compound	symmetry	method	Bader partial charge averaged over Ba sites [e]	Bader partial charge averaged over Mg sites [e]	Bader partial charge averaged over As sites [e]
As2Ba2Mg	P2_1/c	r²SCAN+rVV10	1.29	1.56	-2.07